{"formula": "PdWNb6(100) surface", "sg": "I4/mmm", "case": "11.4 Å film", "xc": "HSE12", "remark": "doubtful: it includes the strain energy of another functional's geometry", "specific surface energy [J m⁻²]": 2.57}
{"formula": "AlFe3(0001) surface", "sg": "P6_3/mmc", "case": "10.3 Å film", "xc": "MEAM (force field)", "specific surface energy [J m⁻²]": 1.97}
{"formula": "HfTiCN(110) surface", "sg": "P4/mmm", "case": "6.6 Å film", "xc": "GGA-PBEsol", "specific surface energy [J m⁻²]": 1.76}
{"formula": "FeMnSc2CGe2(010) surface", "sg": "Cm", "case": "9.2 Å film", "xc": "LDA", "remark": "doubtful: it includes the strain energy of another functional's geometry", "specific surface energy [J m⁻²]": 2.48}
{"formula": "SnCdGe2O6(010) surface", "sg": "C2/c", "case": "10.0 Å film", "xc": "GGA-PBEsol", "specific surface energy [J m⁻²]": 0.39}
{"formula": "Sc6Te2Se", "sg": "C2/m", "case": "(010) surface, 5.7 Å film", "xc": "vdW-DF-cx", "remark": "doubtful: it includes the strain energy of another functional's geometry", "specific surface energy [J m⁻²]": 1.33}
{"formula": "ordered In0.25Al0.75As(11-20) surface", "sg": "P3m1", "case": "10.2 Å film", "xc": "r²SCAN", "specific surface energy [J m⁻²]": 0.66}
{"formula": "In2Ag3Au2(001) surface", "sg": "C2/m", "case": "13.1 Å film", "xc": "HSE", "remark": "doubtful: it includes the strain energy of another functional's geometry", "specific surface energy [J m⁻²]": 0.78}
{"formula": "Mg4Au2In", "sg": "R-3m", "case": "(10-11) surface, 7.9 Å film", "xc": "r2SCAN+SOC", "remark": "doubtful: it includes the strain energy of another functional's geometry", "specific surface energy [J m⁻²]": 0.82}
{"formula": "V3CrMn", "sg": "Cmcm", "case": "(001) surface, 4.0 Å film", "xc": "GGA-PBEsol", "specific surface energy [J m⁻²]": 3.21}
{"formula": "LiO3", "sg": "Imm2", "case": "(010) surface, 9.9 Å film", "xc": "optB88-vdW", "remark": "doubtful: it includes the strain energy of another functional's geometry", "specific surface energy [J m⁻²]": 0.73}
{"formula": "GaPtSr(11-20) surface", "sg": "P-6m2", "case": "10.8 Å film", "xc": "GGA-PBEsol", "specific surface energy [J m⁻²]": 0.96}
{"formula": "orthorhombic antiperovskite Ba3SiO(001) surface", "case": "3.7 Å film", "xc": "optB88-vdW", "remark": "doubtful: it includes the strain energy of another functional's geometry", "specific surface energy [J m⁻²]": 0.83}
{"formula": "AlCu2Ba(10-10) surface", "sg": "P6_3/mmc", "case": "11.1 Å film", "xc": "r2SCAN+SOC", "specific surface energy [J m⁻²]": 1.09}
{"formula": "InZnHf2(110) surface", "sg": "P4/mmm", "case": "4.3 Å film", "xc": "MS-PBEl", "remark": "doubtful: it includes the strain energy of another functional's geometry", "specific surface energy [J m⁻²]": 1.57}
{"formula": "Zr4ZnGaC2", "sg": "P-6m2", "case": "(11-20) surface, 8.2 Å film", "xc": "r2SCAN+SOC", "remark": "doubtful: it includes the strain energy of another functional's geometry", "specific surface energy [J m⁻²]": 1.82}
{"formula": "CdSr2As2(100) surface", "sg": "Cmc2_1", "case": "4.4 Å film", "xc": "SevenNet-l3i5 (machine-learned potential)", "specific surface energy [J m⁻²]": 0.61}
{"formula": "PtU2C2(110) surface", "sg": "I4/mmm", "case": "7.4 Å film", "xc": "r²SCAN", "remark": "doubtful: it includes the strain energy of another functional's geometry", "specific surface energy [J m⁻²]": 1.41}
{"formula": "RhMoTaTi(110) surface", "sg": "F-43m", "case": "4.4 Å film", "xc": "PET-OMAD-S (machine-learned potential)", "specific surface energy [J m⁻²]": 2.35}
{"formula": "GaZn4Pt5(101) surface", "sg": "P4/mmm", "case": "11.2 Å film", "xc": "PET-OMat-S (machine-learned potential)", "specific surface energy [J m⁻²]": 1.37}
{"formula": "MgMnF4", "sg": "C2/c", "case": "(110) surface, 9.2 Å film", "xc": "PET-OMat-S (machine-learned potential)", "specific surface energy [J m⁻²]": 0.54}
{"formula": "CuAgLa2(010) surface", "sg": "Pmn2_1", "case": "15.0 Å film", "xc": "GGA-PBEsol", "specific surface energy [J m⁻²]": 1.04}
{"formula": "AgMoZr6(100) surface", "sg": "C2/m", "case": "11.6 Å film", "xc": "PET-OMat-S (machine-learned potential)", "specific surface energy [J m⁻²]": 1.43}
{"formula": "Ni3PtFe4(11-20) surface", "sg": "R3m", "case": "3.8 Å film", "xc": "GGA-PBEsol", "specific surface energy [J m⁻²]": 2.45}
{"formula": "Hf2AsP", "sg": "R-3m", "case": "(10-10) surface, 6.4 Å film", "xc": "HSE", "remark": "doubtful: it includes the strain energy of another functional's geometry", "specific surface energy [J m⁻²]": 1.52}
{"formula": "CuTiB(001) surface", "sg": "Cmcm", "case": "4.5 Å film", "xc": "LDA", "remark": "doubtful: it includes the strain energy of another functional's geometry", "specific surface energy [J m⁻²]": 3.21}
{"formula": "NbCu2", "sg": "P6/mmm", "case": "(10-10) surface, 11.0 Å film", "xc": "PET-MAD-S 1.6 (machine-learned potential)", "specific surface energy [J m⁻²]": 2.31}
{"formula": "GaRhLa(11-20) surface", "sg": "P6_3/mmc", "case": "6.5 Å film", "xc": "HSE", "remark": "doubtful: it includes the strain energy of another functional's geometry", "specific surface energy [J m⁻²]": 1.26}
{"formula": "CrNa2O4(100) surface", "sg": "I-42m", "case": "8.3 Å film", "xc": "r²SCAN", "specific surface energy [J m⁻²]": 0.34}
{"formula": "NiAgCu4Al2", "sg": "R3m", "case": "(11-20) surface, 10.3 Å film", "xc": "r2SCAN+rVV10", "remark": "doubtful: it includes the strain energy of another functional's geometry", "specific surface energy [J m⁻²]": 1.72}
{"formula": "ScSeS(100) surface", "sg": "P2_1", "case": "3.7 Å film", "xc": "WC", "remark": "doubtful: it includes the strain energy of another functional's geometry", "specific surface energy [J m⁻²]": 0.58}
{"formula": "CuRuNb(110) surface", "sg": "I4mm", "case": "4.6 Å film", "xc": "HISS", "remark": "doubtful: it includes the strain energy of another functional's geometry", "specific surface energy [J m⁻²]": 2.43}